Simulation summary

Q: What does r²SCAN+rVV10 give for RbAgNpSe3 (Cmcm)?
A: The magnetic moment is 0.00 μ_B/atom.

Q: What does r²SCAN give for Ga1 Sc3 Zn1 (Cmcm)?
A: The magnetic moment is 0.35 μ_B/atom.

Q: What does r²SCAN+U give for BaMgCoF6 (C2/c)?
A: The magnetic moment is 0.33 μ_B/atom.

Q: What does r²SCAN+U give for Ac2FeSnO6 (P21/c)?
A: The magnetic moment is 0.00 μ_B/atom.